First-principles data

Compound  Symmetry  Case  Functional  Remark  Result
OsAl  Pm-3m  Mo migration by the vacancy mechanism, starting from Mo on Os's site and a vacancy of Os, whose lowest pair has Mo moved to Al's site  r²SCAN  -  Bader charge on Mo in the most stable configuration 0.75 e; magnetic moment of Mo in the lowest-energy state 0 μ_B; ΔV_rel (ground state) 2.8 Å^3; minimum Mo-Os distance in the ground state 2.53 Å; minimum Mo-Al distance in the ground state 2.71 Å
one additional Mo atom in a low-density amorphous SiO2 network  -  in charge state 0, mean value across supercells  r²SCAN  the glass is a bond-switching model  Bader charge of Mo in the initial state of the migration 0.93 e; N↑ − N↓ in the initial state of migration 4 μ_B; first-neighbor distance of Mo at the starting point of the migration path 1.98 Å; glass strain energy at the initial minimum of the migration path 5.33 eV
MoC  P-6m2, #187  WC-type  r²SCAN  -  net Bader charge of Mo on the site with 6 C nearest neighbors 1.32 e; net Bader charge of C on the site with 6 Mo nearest neighbors -1.32 e
Mo_i in amorphous ZrO2  -  in charge state 0, mean value across supercells  r²SCAN  a learned potential made the glass  Bader charge of Mo in the initial state of the migration 1.03 e; N↑ − N↓ in the initial state of migration 0.7 μ_B; first-neighbor distance of Mo at the starting point of the migration path 2.10 Å; glass strain energy at the initial minimum of the migration path 2.94 eV
adsorbate-free Mo (110) facet  -  surface Mo atom (bonded to 10 Mo, and to N of the adsorbate; 0.2 Å above the adsorbate-free surface's top heavy atom; one of 3 alike) beside intact adsorbed Hf(NEt2)4, surface concentration Γ = 0.65 nm⁻²  r2SCAN on r2SCAN+rVV10 geometries  -  ground-state partial charge on Mo from Bader analysis 0.11 e; Bader charge on core-ionised Mo, counting the hole's positive charge -0.34 e